Computed values

Cu3O4 (space group P21/c) / r²SCAN+U / magnetization M 0.00 μB per atom